r2SCAN gives tetragonal K2HfMoO6 (space group P4/mmm) a density of states within about 0.2 eV of the Fermi energy of 0.105 states/eV per atom.

LDA gives trigonal ZrMo3C2N2 (space group P-3m1) ((11-20) biaxial strain, ε = +3%) a density of states within about 0.2 eV of the Fermi energy of 0.380 states/eV per atom.